PBE+D3(BJ) run on PtVHfSe6 (P3m1, no. 156), +2% biaxial strain in (11-20), no Poisson relaxation finished: net magnetization = 0.14 μB per atom
DFT (PBE) run on CuCo7Nb4 (P2/m, no. 10), uniaxially strained by +1% along [001] finished: longest center-to-vertex distance in the Nb coordination polyhedron = 2.995 Å, ⟨ε_⊥⟩ = -0.322 %
DFT (LDA) run on ordered Sc0.25In0.25Al0.5N (I-4, no. 82) finished: calculated band-gap energy = 2.42 eV
WC run on BaNaF3 (Pm-3m, no. 221) finished: calculated band-gap energy = 6.12 eV
DFT (LDA) run on CoAl (R-3m) finished: calculated band-gap energy = 0.00 eV [measured: CoAl (Pm-3m): band gap 0 eV (metallic, no gap)]
PBE+U run on Fe2LiNaF7 (Imma, no. 74) finished: net magnetization = 0.09 μB per atom
DFT (r2SCAN) run on Ge4HfSnO8 (P2/m, no. 10) finished: formation energy per atom = -1.85 eV atom⁻¹
DFT (PBEsol) run on CrNbTiN3 (P3m1, no. 156) finished: net magnetization = 0.37 μB per atom
DFT (PBE) run on RbOH (rubidium hydroxide) (Cmcm, no. 63), (001)-plane biaxial strain: -2% finished: longest center-to-vertex distance in the Rb coordination polyhedron = 3.228 Å, (001) out-of-plane strain = 0.995 %
SevenNet-0 (machine-learned potential) run on ordered Pd2Ge0.5Si0.5 (Pmn21, no. 31) finished: minimum optical phonon frequency ω_min at the Γ point (imaginary modes negative) = 40.29 cm⁻¹
DFT (PBEsol) run on InGaNAs (R3m) finished: V/N = 18.7 Å3/atom
revTPSS run on NbVLi2O6 (Fm-3m, no. 225) finished: V/N = 11.5 Å3/atom
DFT (PBE) run on TiSiO4 (titanium orthosilicate) (Cmmm, no. 65), uniaxially strained by -1% along [001] finished: longest center-to-vertex distance in the Si coordination polyhedron = 1.835 Å, ⟨ε_⊥⟩ = 0.315 %
PET-OMAD-S+D3(BJ) (machine-learned potential) run on ScLa3O6 (R3, no. 146), (0001)-plane biaxial strain: +1.6% finished: energy difference ΔE with respect to the unstrained lattice = 5.205 meV atom⁻¹, ⟨σ_∥⟩ (tension positive) = 3.002 GPa
PBE+D3(BJ) run on V4HfS5Se5 (P3m1, no. 156), P = 4 GPa (remark: doubtful) finished: net magnetization = 0.18 μB per atom
MACE-MPA-0 (machine-learned potential) run on SnGe2SeTe2 (P3m1, no. 156) finished: formation energy per atom = -0.22 eV atom⁻¹